DFT results

crystal; system; theory; remark; result
amorphous SiO2 with 4.1 OH/nm²; "reaction O-[C4H12NSi]* + MoOF4 → O-MoOF3* + [C4H12NSi]F at a full inhibitor layer of bis(dimethylamino)dimethylsilane (bound by SiMe2(NMe2)2 + H* → SiC4H12N* + C2H7N; 2.1 per nm²), cell footprint 1.45 nm²"; rev-vdW-DF2//r2SCAN+rVV10; "not checked against measurements; one patch of a glass that a learned potential made; the slab has a lower form"; "transition-state level, with the zero of energy at the separated reactants 1.15 eV; activation barrier from the adsorbed state 2.06 eV; E(adsorbed products) − E(separated reactants) 0.21 eV; reaction energy from the separated reactants to the separated products 0.15 eV"
clean ruthenium (0001) surface; "reaction Hf(NO3)4 → HfN4O12* (with its ring open) at a full inhibitor layer of aniline (bound by aniline → C6H6N* + ½ H2; 1.9 per nm²), cell footprint 1.57 nm²"; optB88-vdW//r2SCAN+rVV10; "not checked against measurements; from a constrained structure, not a true saddle"; "transition-state level, with the zero of energy at the separated reactants -3.29 eV; activation barrier from the adsorbed state -0.03 eV"
clean tungsten (110) surface; "reaction Ru(tmm)(CO)3 → C7H5O3Ru* + H* (by C-H scission; Ru(tmm)(CO)3 = tricarbonyl(trimethylenemethane)ruthenium) at a full inhibitor layer of acetic acid (bound by AcOH → C2H3O2* + ½ H2; 7.4 per nm²), cell footprint 1.48 nm²"; optB88-vdW//r2SCAN+rVV10; "not checked against measurements; from a constrained structure, not a true saddle; the inhibitors move aside, over an unknown barrier"; "transition-state level, with the zero of energy at the separated reactants 4.93 eV; activation barrier from the adsorbed state 5.41 eV; transition-state energy difference between the inhibited and uninhibited surfaces (inhibited − uninhibited, each at its best site) 9.51 eV"
amorphous Si3N4 film surface with NH2 and NH site densities of 4.3 and 4.3 nm⁻², respectively; "reaction [C5H7O2]* + HfCp(OMe)3 → OMe* + [C5H7O2]Hf(C5H5)(OMe)2 (HfCp(OMe)3 = (cyclopentadienyl)trimethoxohafnium) at a full inhibitor layer of acetylacetone (enol) (bound by Hacac + NH2* → C5H7O2* + NH3; 3.4 per nm²), cell footprint 1.16 nm²"; HSE06-D3(BJ)//r2SCAN+rVV10; "not checked against measurements; from a constrained structure, not a true saddle; its edge-sharing tetrahedra may be unusually reactive; one patch of a glass that a learned potential made; the slab has a lower form"; "transition-state level, with the zero of energy at the separated reactants 3.79 eV; activation barrier from the adsorbed state 4.67 eV"
amorphous Al2O3 with 7.2 OH/nm²; "reaction O-H* + MoCl5 → O-MoCl4* + HCl at a full inhibitor layer of 1,2,4-triazole (bound by triazole + OH* → C2H2N3* + H2O; 2.7 per nm²), less one molecule per cell,, cell footprint 1.11 nm²"; rev-vdW-DF2//r2SCAN+rVV10; "not checked against measurements; one patch of a glass that a learned potential made; the slab has a lower form"; "transition-state level, with the zero of energy at the separated reactants -1.04 eV; activation barrier from the adsorbed state 0.54 eV; transition-state energy difference between the inhibited and uninhibited surfaces (inhibited − uninhibited, each at its best site) -0.02 eV; E(adsorbed products) − E(separated reactants) -1.92 eV; reaction energy from the separated reactants to the separated products -1.45 eV"
clean TiN(100); "reaction WF6 → WF6* (between the inhibitors) at a full inhibitor layer of aniline (bound by aniline → C6H6N* + ½ H2; 4.5 per nm²), less one molecule per cell,, cell footprint 1.78 nm²"; rev-vdW-DF2//r2SCAN+rVV10; "not checked against measurements; the top may be a constrained point on the way into the layer"; transition-state level, with the zero of energy at the separated reactants -0.33 eV